Calculations on Ti3Ta4SiC4 (P3m1) with r2SCAN yield a density of states within about 0.4 eV of the Fermi level of 0.458 states/eV per atom.